With PBEsol+D3(BJ), we obtain for monoclinic ordered Mg₀.₂₅Zn₀.₇₅O [Cm] (remark: doubtful: it includes the strain energy of another functional's geometry) an E − E(Pc ordering) of -0.445 meV atom⁻¹.
Calculations on monoclinic ordered Ta₀.₅Nb₀.₅Sb [Cc] with PBE (remark: doubtful: it includes the strain energy of another functional's geometry) yield an E − E(Pc ordering) of 0.401 meV atom⁻¹.